- rubidium potassium sodium bromide RbK₂NaBr₄ (space group No. 10): DFT-r2SCAN hole effective mass (harmonic mean over directions) 1.357 m0
- magnesium sulfide (space group No. 59), at the lattice parameters of MgSe: M08-HX theoretical bandgap 5.5 eV
- calcium lead tin telluride CaPb₂SnTe₄ (space group No. 10), +1.2% strain applied along the [001] axis: DFT-HSE06 theoretical minimum direct band gap 0.920 eV, elastic strain energy 0.724 meV atom⁻¹, axial stress under uniaxial loading (tensile positive) 0.579 GPa
- rubidium thallium potassium hydride Rb₂TlKH₄ (space group No. 65), at the lattice parameters of CsRb₂KH₄: rev-vdW-DF2 (remark: without LO-TO splitting) top zone-centre optical mode 720 cm-1